compound  symmetry  system  theory  remark  result
GaN  -  complex of a vacant nitrogen site and a vacant gallium site, overall spin moment 1 μB when the defect charge is +1, 0 μB when it is 0  r2SCAN  such barriers missed their lab check, and real ones can be far lower  electron capture barrier E_b (classical, CCD, initial charge state q = +1) 0.56 eV; Marcus barrier height for electron trapping at the defect with charge +1 0.83 eV; Marcus barrier for hole capture in charge state 0 0.06 eV
W(CO)6 on Si(111) terminated by one H atom per surface Si atom  -  molecularly adsorbed at 0.87 per nm²  HSE06-D3//r2SCAN+rVV10  not checked against measurements  adsorption energy, defined as E(adsorbate/surface) − E(surface) − E(free adsorbate) -0.43 eV
SiH2F2(a) → SiH2F(a) + F(a) on the Ir(111) facet  -  -  RPBE//rev-vdW-DF2  it probably has a faster way to split; only an estimate, as no saddle converged; a reactant or product has no intact minimum  E_TS − E(gas-phase reactant) 0.35 eV
CHF3 adsorbed on a free monolayer of h-BN  -  coverage 0.74 per nm², intact  r2SCAN+rVV10  -  adsorbate net charge from Bader analysis -0.02 e; VL shift upon adsorption 0.24 eV
a-SiO2 (4.1 OH/nm²)  -  band of the O-H stretch of weakly hydrogen-bonded OH bonded to Si (one mode per cell) at the reacting site after the step O-H* + Si2Cl6 → O-Si(SiCl3)Cl2* + HCl (SiCl3 = trichlorosilyl), computational cell 1.5 nm² in area  r2SCAN+rVV10  such values missed their lab check in r2SCAN+rVV10; one small patch, and a learned potential made the glass; the product may have lower forms; rough for a hydrogen-bonded group  anharmonic vibrational frequency in the Morse approximation 3507 cm^-1
one Cu adatom on pseudomorphic 2 ML Cu/Ru(0001)  -  -  RPBE  not checked against measurements; the added element's arrangement is assumed  hopping barrier along the easiest diffusion direction 0.054 eV; adatom–surface atom exchange barrier, E_ex 0.808 eV
Si-O hydrolysis step in acidic wet etching of SiO2 (modeled by the Si(OSiH3)F2-OSiH3 cluster) with aqueous H3O⁺  -  associative pathway, 3 additional explicit waters, etchant concentration 1 mol/L  r2SCAN-D4/SMD//B3LYP-D4  this method missed its lab check; the change with temperature is unreliable; probably too high, as the hydronium must stay beside the bond  lg(k/s⁻¹) per bond from Eyring theory at 80 °C and c(etchant) = 1 mol/L -0.1; lg(k/s⁻¹) per bond from Eyring theory at 160 °C and c(etchant) = 1 mol/L 0.2
gaseous Mn(CO)⁻  -  quintet, anion of: carbonylmanganese  ωB97X-D3(BJ)  -  stockholder (Hirshfeld) charge on Mn -0.60 e; Hirshfeld partial charge on the carbonyl (CO) ligand -0.40 e; integrated spin density on the Mn atom (Hirshfeld partitioning) 4.57; sum of Hirshfeld spin populations on C and O of the carbonyl ligand -0.56
gas-phase reaction between WCl6 and SiCl3 yielding WCl5 and SiCl4 by abstraction  -  -  collision theory for hard spheres 5 Å across  not checked against measurements; no saddle was found, and the real rate may be far lower; one step's saddle wasn't found in DFT  log10 of an upper bound on the high-pressure-limit rate coefficient in cm³ molecule⁻¹ s⁻¹ at 100 °C -9.7; log10 of an upper bound on the high-pressure-limit rate coefficient in cm³ molecule⁻¹ s⁻¹ at 200 °C -9.6; log10 of an upper bound on the high-pressure-limit rate coefficient in cm³ molecule⁻¹ s⁻¹ at 300 °C -9.6; log10 of an upper bound on the high-pressure-limit rate coefficient in cm³ molecule⁻¹ s⁻¹ at 400 °C -9.5
the gas-phase ligand exchange Nb(CH3)3Cl2 + Al(CH3)3 → Nb(CH3)4Cl + Al(CH3)2Cl  -  -  collision-limit rate theory on CCSD(T)//ωB97X-D3(BJ)  not checked against measurements; no saddle was found, and the real rate may be far lower; a second search found a slower path, over a saddle  log10 of an upper bound on the high-pressure-limit rate coefficient in cm³ molecule⁻¹ s⁻¹ at 100 °C -11.5; log10 of an upper bound on the high-pressure-limit rate coefficient in cm³ molecule⁻¹ s⁻¹ at 200 °C -11.0; log10 of an upper bound on the high-pressure-limit rate coefficient in cm³ molecule⁻¹ s⁻¹ at 300 °C -10.7; log10 of an upper bound on the high-pressure-limit rate coefficient in cm³ molecule⁻¹ s⁻¹ at 400 °C -10.4
amorphous Ga-Zn mixed oxide with a molar Ga-to-Zn ratio of 1:5  -  interstitial H (charge 0; as H on metal; nearest metals Zn at 1.7 Å, Zn at 1.8 Å, Zn at 2.4 Å, Zn at 2.7 Å and Zn at 3.4 Å)  r2SCAN  not checked against measurements; a learned potential made the glass; the structure isn't a minimum in HSE06; this form is never the stable one in HSE06  rms EPR linewidth ΔB_rms (whole pattern, In, Ga and H hyperfine structure) 11.0 mT; standard deviation σ of the entire In, Ga and H hyperfine pattern in ESR after removing the nucleus with the largest contribution 0.2 mT; participation ratio (PR) of the spin density as a fraction of a roughly 150-atom cell 0.057
Si-doped polar orthorhombic (Pca2_1) HfO2 with Si on 3.12% of the cation sites and uncompensated vacancies on 1.56% of the O sites  -  cell relaxed to zero stress, single Hf31SiO63 SQS, all units switched together through Pbcm, oxygen penetrating the cation planes  r2SCAN  not checked against measurements  polarization switching barrier 186.1 meV per formula unit; end-point energy difference of the switching path (final minus initial) at fixed dopant arrangement 4.8 meV per formula unit; spontaneous polarization P_s (half the switched charge along c) 74.4 μC/cm²
the reaction MoCp2* → Mo(Cp)* + (Cp)* on Mo(111)  -  -  rev-vdW-DF2  this method puts whole depositions too far uphill  reaction energy E_rxn, non-interacting separate adsorbates -0.63 eV
amorphous Ga-Zn mixed oxide with a molar Ga-to-Zn ratio of 1:2  -  Ga atom (neighbours O at 1.86, 1.87, 1.96 and 2.23 Å; nearest metal Zn at 2.87 Å; 1.9 Å from the defect) with the most spin in its sphere at an O vacancy (charge +1; the missing O was bonded to 2 Ga and 1 Zn; nearest metals Zn at 1.8 Å, Ga at 1.9 Å, Ga at 2.3 Å, Zn at 2.8 Å and Ga at 3.4 Å)  LAK on r2SCAN geometries  not checked against measurements; a learned potential made the glass; it may ionize in a larger cell; the isotropic part lacks core polarization; this form is never the stable one in HSE06  Fermi contact term of the ⁶⁹Ga nucleus 1471 MHz; ⁶⁹Ga hyperfine tensor eigenvalue closest to zero 1417 MHz; intermediate-magnitude principal value of the ⁶⁹Ga hyperfine tensor 1420 MHz; largest-magnitude ⁶⁹Ga A-tensor principal component 1577 MHz
SiI2CH3* dissociation to CH3* + SiI2* on Si-terminated TiSi2 (C54) (111)  -  -  rev-vdW-DF2  not checked against measurements  reaction energy E_rxn, non-interacting separate adsorbates 0.32 eV
aqueous cleavage of the Si-H bond of Si(SiH3)3-H (a cluster model of silicon) by F⁻ with NH4⁺  -  associative reaction path, 1 M etchant as a preformed complex, 3 added explicit waters  r2SCAN-D4/SMD//B3LYP-D4  this method missed its lab check  free energy of the pre-reaction complex with respect to the isolated reactants at 25 °C 27.1 kJ mol⁻¹; ΔG_TS1 relative to the sum of the isolated reactants (Si–F bond making, T = 25 °C) 74.2 kJ mol⁻¹; relative Gibbs energy of the intermediate adduct (25 °C, separated reactants taken as zero) 65.7 kJ mol⁻¹; ΔG(TS2, Si–H cleavage + H transfer) vs. separated reactants at 25 °C 89.3 kJ mol⁻¹; Gibbs free energy of the product complex relative to the separated reactants at 25 °C 12.0 kJ mol⁻¹
RhSi(111) surface  Pnma  outer planes as cut: Si/Rh/Si2/Rh at depths of 0.0/0.2/0.3/0.4 Å, axes: 5.6 × 3.1 × 6.4 Å  r2SCAN+rVV10//rev-vdW-DF2  not checked against measurements  surface energy (at mid-range chemical potentials) 2.1 J m⁻²
NaLuPd6O8  Pm-3  r2SCAN structure  r2SCAN + Boltzmann transport with a constant mean free path  this method missed its lab check; it has a gap, or nearly one, in some functional, so may be no metal; the bands' parts of the mean Hall coefficient nearly cancel, so unequal scattering could change even its sign  apparent carrier concentration from the magnitude of the mean Hall coefficient at 295 K 0.590 ×10²² cm⁻³; Hall mobility at 295 K divided by the mean free path in nm 1.19 cm2/V·s
the gas-phase dissociative electron attachment e⁻ + ZrF2Cl → ZrFCl⁻ + F  -  -  CCSD(T)//ωB97X-D3(BJ)  not checked against measurements; a ground state's spin is unsure  thermochemical threshold at 0 K 5.53 eV
amorphous InGaZnO_x (In/Ga/Zn molar ratio 1/3/6)  -  Zn atom (bonded to 3 O and 1 H; to 4 O without the defect; 1.95 Å from the defect) at an O vacancy holding one H (charge -1; as H on metal; the missing O was bonded to 1 Ga and 3 Zn; nearest metals Ga at 1.8 Å, Zn at 1.9 Å, Zn at 2.2 Å, Zn at 2.6 Å and Zn at 3.3 Å)  r2SCAN  such values missed their lab check; a learned potential made the glass; metals trap two of the electrons, and in HSE06 such forms are almost never as stable as charge +1  ⁶⁷Zn NMR quadrupolar coupling parameter C_Q 31.5 MHz; EFG asymmetry parameter η 0.69
gas-phase abstraction Rh(acac)(cod) + H → Rh(CH3C(O)CHC(CH2)O)(cod) + H2  -  acac: acetylacetonate, cod: 1,5-cyclooctadiene  ωB97X-D3(BJ)  -  change in entropy from reactants to products at 298 K and 1 bar 18.6 J/(mol K); reaction zero-point energy change ΔE_ZPE -8.6 kJ mol⁻¹
polar orthorhombic (Pca21) ZrO2 with Y on 12.5% of the cation sites and F on 6.25% of the anion sites  -  stress-free, one quasi-random Zr28Y4O60F4 cell, single domain, axis 1 the long one and 3 along the polarization as counted from fluorite  r2SCAN  not checked against measurements  elastic stiffness C44 79 GPa; elastic stiffness C55 76 GPa; elastic stiffness C66 107 GPa
rutile TiO2  P42/mnm  magnesium replacing titanium, charge -1, spin 1/2, about Cs symmetry, nucleus: O with 3 Ti at 1.94 to 1.98 Å, 2.69 Å from the atom with the most spin, mean of 2 alike  HSE06  this charge is never the stable one  ¹⁷O Fermi contact term -3.67 MHz; anisotropic part b of the ¹⁷O hyperfine interaction (A∥ = a_iso + 2b) -3.83 MHz; electric quadrupole interaction constant eQV_zz/h of O-17 1.81 MHz; EFG asymmetry parameter η 0.66; spin-up minus spin-down electron count in the atom's Voronoi cell 0.020 electrons; spin-up minus spin-down s occupation in the atom's PAW sphere 0.001 electrons
the aqueous cleavage of the Si-N bond of Si(CH2SiH3)(OH)2-NHSiH3 (a cluster model of SiCN) by acid hydrolysis with H3O⁺  -  3 further explicit waters, etchant at 1 mol/L, associative path  ωB97M-V/C-PCM//B3LYP-D4  this method missed its lab check; ωB97M-V's Si-N barriers are far below those from measured etch rates  Δ‡G at 25 °C (greatest increase from the reactants or any preceding local minimum) 44.0 kJ mol⁻¹; lg(k/s⁻¹) per bond from Eyring theory at 25 °C and c(etchant) = 1 mol/L 5.1
amorphous Al2O3 capped with amorphous ZrO2  -  O vacancy (charge +2; 5.2 Å into the amorphous Al2O3 from the interface; nearest its centre are O at 1.5 Å, Al at 1.9 Å and Al at 2.1 Å) in a stack  PBEsol on HSE06 geometries  atoms' shifts narrowly missed their lab check; one small model of the interface; includes a wider rearrangement of the stack  defect-induced Al 2p core-level binding-energy shift without final-state effects, for an individual atom 2.7 Å from the defect centre 1.31 eV; defect-induced O 1s core-level binding-energy shift without final-state effects, for an individual atom 2.7 Å from the defect centre 1.23 eV; defect-induced O 1s core-level binding-energy shift without final-state effects, for an individual atom 2.8 Å from the defect centre 0.87 eV; defect-induced O 1s core-level binding-energy shift without final-state effects, for an individual atom 2.9 Å from the defect centre 1.11 eV; defect-induced Al 2p core-level binding-energy shift without final-state effects, for an individual atom 3.0 Å from the defect centre 1.44 eV; defect-induced O 1s core-level binding-energy shift without final-state effects, for an individual atom 3.2 Å from the defect centre 0.91 eV
zinc-blende Si0.5Ge0.5  -  complex of a vacant silicon site and boron replacing germanium, ordered alloy, total magnetic moment 0 μB for q = +1 and 1 μB for q = 0  HSE06  -  mass-weighted displacement ΔQ between charge states +1 and 0 3.84 amu^½ Å; ΔR_max between charge states +1 and 0 0.26 Å
second transition state in the aqueous cleavage of the Si-O bond of Si(OH)2-O in the ring Si(OH)2O(SiH2O)2 (a cluster model of strained SiO2) by HF  -  3 further explicit waters, etchant at 1 mol/L, associative path; at this point: Si-O breaks and H transfer  ωB97M-V/SMD//B3LYP-D4  -  Si-O Wiberg bond order (bond to the leaving group) 0.38; IAO-derived charge of the silicon center 1.92 e; q_IAO(leaving O) -0.93 e
amorphous InGaZnO_x (In/Ga/Zn molar ratio 2/2/1)  -  O atom (bonded to 2 In and 1 Zn; 2.28 Å from the defect) at interstitial H (charge -1; as a hydroxyl; nearest metals Ga at 2.3 Å, In at 2.4 Å, In at 2.4 Å, Zn at 2.5 Å and Ga at 2.5 Å)  r2SCAN  such values missed their lab check; a learned potential made the glass; it may ionize in a larger cell; metals trap two of the electrons, and in HSE06 such forms are almost never as stable as charge +1  ¹⁷O quadrupole coupling constant (C_Q) 5.07 MHz; EFG asymmetry parameter η 0.88
CH3CH(CH3)NC(CH3)N adsorbed on Al-terminated theta-CuAl2(001)  -  -  r2SCAN+rVV10//rev-vdW-DF2  the same calculation in rev-vdW-DF2 missed its lab check  formation energy w.r.t. CH4(g) + NH3(g) + H2(g) 2.95 eV
Co(tmeda)(C2H5)Cl adsorbed on Al/Co-terminated CoAl(110)  -  tmeda: tetramethylethylenediamine  RPBE//rev-vdW-DF2  the same calculation in rev-vdW-DF2 missed its lab check; the program warned about an electronic state; some starts fell apart, so it may be short-lived  formation energy with Co(s), CH4(g), NH3(g), HCl(g) and H2(g) as reference species 9.64 eV
the gas-phase ion-pair formation e⁻ + IrO2Cl → IrO2⁺ + Cl⁻ + e⁻  -  -  B2GP-PLYP-D3(BJ)//ωB97X-D3(BJ)  not checked against measurements  thermochemical threshold at 0 K 10.24 eV
wurtzite AlN with Mg on 16.7% of the cation sites and Hf on 16.7% of the cation sites  -  (0001) film at -1% biaxial strain, one quasi-random Al32Mg8Hf8N48 cell  PBEsol  not checked against measurements  c-axis longitudinal acoustic velocity with piezoelectric stiffening 7.59 km s⁻¹